Computed values

Task: estimate the HSE06 ΔSCF on r²SCAN+rVV10 geometries result for a surface Hf atom (bonded to 6 O, and to Cl of the adsorbate; 1.9 Å below the adsorbate-free surface's top heavy atom; one of 2 alike) beside the adsorbed product of the step O-H* + Si2Cl6 → O-Si(SiCl3)Cl2* + HCl (SiCl3 = trichlorosilyl) on OH-terminated m-HfO2(-111) (terminal OH: 2.3 nm⁻², bridging OH: 2.3 nm⁻²) (coverage 0.76 per nm²) (remark: its lab check passed, but had no case like this; the product may have lower forms; less sure, as electrons probably drifted into a level that the hole pulls down; less sure for a transition metal in a compound).
Answer: ΔEB(Hf 4f7/2) relative to the substrate line 0.20 eV